HSE06 ΔSCF on r²SCAN+rVV10 geometries predicts that a C atom (bonded to O and W; one of 5 alike) of intact adsorbed W(CO)6 on clean monoclinic ZrO2(-111) surface (areal coverage of 0.75 per square nanometer) (remark: its lab check passed, but had no case like this) has a core-level C 1s binding energy (from the vacuum level of the adsorbate-free surface, calibrated to one measured line) of 291.76 eV.
PBEsol ΔSCF on r²SCAN+rVV10 geometries gives a C atom (in a molecule with no bond to the surface; bonded to 3 H and C; one of 3 alike) of intact adsorbed (3-aminopropyl)triethoxysilane on β-Si3N4(0001) slab terminated by 6.0 NH2 and 6.0 NH per square nanometer of surface (areal coverage of 0.67 per square nanometer) (remark: its lab check passed, but had no case like this) a core-level C 1s binding energy (from the vacuum level of the adsorbate-free surface, calibrated to one measured line) of 289.47 eV.
r²SCAN ΔSCF on r²SCAN+rVV10 geometries predicts that a C atom (in C5H16NSi, which has no bond to the surface; bonded to 3 H and N; one of 2 alike) of reacted SiMe3(NMe2) (turned into C5H16NSi (with H from the slab, with no bond to the surface)) on α-quartz SiO2(10-10) with 7.6 vicinal silanols per nm² (areal coverage of 0.76 per square nanometer) (remark: its lab check passed, but had no case like this; other products may be lower) has a core-level C 1s binding energy (from the vacuum level of the adsorbate-free surface, calibrated to one measured line) of 292.16 eV.
PBEsol ΔSCF on r²SCAN+rVV10 geometries gives a C atom (in C2H5Zn; bonded to 2 H, C and Zn) of the adsorbed product of the step O-H* + ZnEt2 → O-ZnEt* + C2H6 on amorphous HfO2 with 6.7 OH per nm² (coverage 0.84 per nm²) (remark: its lab check passed, but had no case like this; one small patch, and a learned potential made the glass; the product may have lower forms) a core-level C 1s binding energy (from the vacuum level of the adsorbate-free surface, calibrated to one measured line) of 288.45 eV.
PBEsol ΔSCF on r²SCAN+rVV10 geometries gives a C atom (bonded to 3 H and N; one of 8 alike) of intact adsorbed Ge(NMe2)4 on clean Cu(111) (areal coverage of 1.14 per square nanometer) (remark: its lab check passed, but had no case like this; the hole is probably overscreened in this small cell) a core-level C 1s binding energy (from the Fermi level, calibrated to one measured line) of 285.68 eV.
r²SCAN ΔSCF on r²SCAN+rVV10 geometries predicts that a C atom (in a molecule with no bond to the surface; bonded to 2 H, N and C) of intact adsorbed BuNH2 on surface-hydroxylated (0001) α-Al2O3 (areal density of bridging OH = 15.3 nm⁻²) (areal coverage of 0.73 per square nanometer) has a core-level C 1s binding energy (from the vacuum level of the adsorbate-free surface, calibrated to one measured line) of 290.38 eV.
RPBE ΔSCF on r²SCAN+rVV10 geometries predicts that a C atom (bonded to 3 H and C; one of 3 alike) of intact adsorbed dicobalt hexacarbonyl tert-butylacetylene on clean Ru(0001) (areal coverage of 0.63 per square nanometer) (remark: its lab check passed, but had no case like this; partly dissociated, with a bond stretched by over 18%; a charge-transfer final state, so the main line may lie higher) has a core-level C 1s binding energy (from the Fermi level, calibrated to one measured line) of 284.01 eV.
r²SCAN ΔSCF on r²SCAN+rVV10 geometries gives a C atom (in C4F5; bonded to 2 C and F) of reacted hexafluorobutadiene (split into C4F5 (on Si) and F (on Si)) on fluorine-passivated Si(100)-2×1 surface with a single F on every dimer atom (areal coverage of 0.85 per square nanometer) (remark: its lab check passed, but had no case like this; other products may be lower) a core-level C 1s binding energy (from the vacuum level of the adsorbate-free surface, calibrated to one measured line) of 293.17 eV.
r²SCAN ΔSCF on r²SCAN+rVV10 geometries gives a C atom (in C6O5W; bonded to O and W; one of 4 alike) of reacted W(CO)6 (split into C6O5W (on Al and N) and O (on Al)) on bare, unpassivated (10-10) AlN (areal coverage of 1.08 per square nanometer) (remark: its lab check passed, but had no case like this; other products may be lower; less sure, as electrons probably drifted into a level that the hole pulls down) a core-level C 1s binding energy (from the vacuum level of the adsorbate-free surface, calibrated to one measured line) of 291.77 eV.
r²SCAN ΔSCF predicts that a C atom (bonded to 6 Ti at 2.01 to 2.16 Å; 4.1 Å from the defect's centre; 2.0 Å into the electrode from the electrode's outer plane) at F on C's site (2.1 Å into the electrode from the electrode's outer plane) in a stack of monoclinic-phase HfO2(001) capacitor with Ti3AlC(001) electrodes (remark: atoms' shifts narrowly missed their lab check; one small model of the interface; includes a wider rearrangement of the stack; the stack's own moments are left out) has a core-level C 1s binding energy (from the Fermi level, calibrated to one measured line) of 282.09 eV and a core-level C 1s binding-energy shift (relative to the mean line inside the electrode without the defect) of 0.11 eV.
r²SCAN ΔSCF on r²SCAN+rVV10 geometries predicts that a C atom (bonded to 3 H and Al; one of 2 alike) of intact adsorbed AlMe2(OiPr) on bare anatase TiO2(101) (coverage 0.86 per nm²) (remark: its lab check passed, but had no case like this) has a core-level C 1s binding energy (from the vacuum level of the adsorbate-free surface, calibrated to one measured line) of 288.43 eV.
r²SCAN ΔSCF on r²SCAN+rVV10 geometries gives a C atom (bonded to H and 2 C; C-C 1.38 to 1.43 Å) of intact adsorbed Ru(EtCp)2 on p(2×2) asymmetric-dimer phase of clean Si0.5Ge0.5(100) (areal coverage of 0.82 per square nanometer) (remark: its lab check passed, but had no case like this; one random arrangement of the alloy; partly dissociated, with a bond stretched by over 18%; less sure, as electrons probably drifted into a level that the hole pulls down) a core-level C 1s binding energy (from the vacuum level of the adsorbate-free surface, calibrated to one measured line) of 289.09 eV.
r²SCAN ΔSCF on r²SCAN+rVV10 geometries predicts that a C atom (bonded to 3 H and Si; one of 3 alike) of intact adsorbed SiMe3(NMe2) on bare, unpassivated (10-10) GaN (areal coverage of 1.01 per square nanometer) (remark: its lab check passed, but had no case like this; at best metastable, as a reacted form is lower) has a core-level C 1s binding energy (from the vacuum level of the adsorbate-free surface, calibrated to one measured line) of 289.35 eV.